Simulation summary

At the r2SCAN+rVV10 level, Ta(NMe2)5 adsorbed on bare MgO(100) (coverage 0.71 per nm², intact) shows a d_min(H_ads-Mg_surf) of 2.40 Å and a largest Δd(Ta-N) on adsorption of 0.013 Å.